DFT results

* rhombohedral BiGaZn2O6 [R3, #146]: GGA-PBEsol (remark: without LO-TO splitting) top zone-centre optical mode 609 cm-1
* tetragonal FeTi4 [I4/m, #87]: PET-OMat-S (machine-learned potential) (remark: without LO-TO splitting) top zone-centre optical mode 276 cm-1
* trigonal Al2InSc3N6 [P-3m1, #164]: PET-OMAD-S (machine-learned potential) (remark: without LO-TO splitting) top zone-centre optical mode 683 cm-1
* tetragonal GaHg2CuSe4 [I-42m, #121]: N12 (remark: without LO-TO splitting) top zone-centre optical mode 221 cm-1
* orthorhombic GaInW2O8 [Imm2, #44], pressure: 4.5 GPa: GGA-PBEsol (remark: without LO-TO splitting) top zone-centre optical mode 785 cm-1
* cubic Hg3Se2Cl2 [I2_13, #199]: r²SCAN (remark: without LO-TO splitting) top zone-centre optical mode 220 cm-1
* orthorhombic PtB [Cmcm, #63], at the lattice parameters of NiB: r²SCAN (remark: without LO-TO splitting) top zone-centre optical mode 938 cm-1
* CuHg2AlS4 [I-42m]: r²SCAN (remark: without LO-TO splitting) top zone-centre optical mode 412 cm-1
* orthorhombic CaO3 [Aea2, #41], (001) in-plane biaxial strain of +1.5%: DFT-LDA (remark: without LO-TO splitting) top zone-centre optical mode 939 cm-1
* orthorhombic RbHS [Cmcm, #63], (001) in-plane biaxial strain of -2%: r²SCAN (remark: without LO-TO splitting) top zone-centre optical mode 2632 cm-1
* tetragonal Pd2Zr [I4/mmm, #139], at the lattice parameters of TiPd2: WC (remark: without LO-TO splitting) top zone-centre optical mode 223 cm-1
* tetragonal ordered Hf0.5Ti0.5N [I4_1/amd, #141]: GGA-PBEsol (remark: without LO-TO splitting) top zone-centre optical mode 565 cm-1
* La2Pt2Hg [Immm]: HSE (remark: without LO-TO splitting) top zone-centre optical mode 144 cm-1
* orthorhombic Pd5PtGeSi2 [Amm2, #38]: GGA-PBEsol (remark: without LO-TO splitting) top zone-centre optical mode 383 cm-1
* hexagonal Cu3Nb4 [P6/mmm, #191]: r²SCAN (remark: without LO-TO splitting) top zone-centre optical mode 283 cm-1
* cubic AlCoVLi [F-43m, #216], (001) in-plane biaxial strain of +1.2%: HSE (remark: without LO-TO splitting) top zone-centre optical mode 539 cm-1
* Pb6SSe5 [C2/m], +1% biaxial strain in the (100) plane: HSE (remark: without LO-TO splitting) top zone-centre optical mode 164 cm-1
* Na2ThAs2 [P-3m1], +2.4% biaxial strain in the (11-20) plane, other dimensions held: LC-ωPBE (remark: without LO-TO splitting) top zone-centre optical mode 194 cm-1
* hexagonal MoZr2B6 [P6/mmm, #191]: SevenNet-0 (machine-learned potential) (remark: without LO-TO splitting) top zone-centre optical mode 774 cm-1
* rhombohedral PdNa2O2 [R-3m, #166]: SevenNet-0 (machine-learned potential) (remark: doubtful: it relaxed to a cell whose proportions differ from the given one's by over 8%; without LO-TO splitting) top zone-centre optical mode 259 cm-1
* Nb4Ru [Fmmm]: GGA-PBEsol (remark: without LO-TO splitting) top zone-centre optical mode 228 cm-1
* tetragonal Cu3ScMg2 [P4/mmm, #123]: r²SCAN (remark: without LO-TO splitting) top zone-centre optical mode 270 cm-1
* triclinic InScCs2I4Br2 [P-1, #2]: GGA-PBEsol (remark: without LO-TO splitting) top zone-centre optical mode 234 cm-1
* rhombohedral Cu2MgSr [R3m, #160]: SevenNet-l3i5 (machine-learned potential) (remark: without LO-TO splitting) top zone-centre optical mode 228 cm-1
* MgCd2HgTe4 [P-42m], at 3 GPa: r²SCAN (remark: without LO-TO splitting) top zone-centre optical mode 275 cm-1
* monoclinic BiIn2SbSe4 [P2/m, #10], (001) in-plane biaxial strain of +0.8%: PET-OMAD-S (machine-learned potential) (remark: without LO-TO splitting) top zone-centre optical mode 147 cm-1
* tetragonal In2ZnLaAg [I4mm, #107]: HSE (remark: without LO-TO splitting) top zone-centre optical mode 204 cm-1
* orthorhombic Ni2W [Immm, #71], +2% (001) biaxial strain, out-of-plane dimension fixed: SevenNet-0 (machine-learned potential) (remark: without LO-TO splitting) top zone-centre optical mode 211 cm-1
* tetragonal Ir2HfB2 [I4/mmm, #139]: r²SCAN (remark: without LO-TO splitting) top zone-centre optical mode 609 cm-1
* orthorhombic ordered Rb0.5Li0.5Br [Immm, #71], under uniaxial strain of +1.5% in the [100] direction: GGA-PBEsol (remark: without LO-TO splitting) top zone-centre optical mode 368 cm-1
* AlNb2C2 [Immm], on the lattice of ZrNb2C2: GGA-PBEsol (remark: without LO-TO splitting) top zone-centre optical mode 573 cm-1
* trigonal GaGeO3 [P-31m, #162], under uniaxial strain of -2.4% in the [11-20] direction: r²SCAN (remark: without LO-TO splitting) top zone-centre optical mode 810 cm-1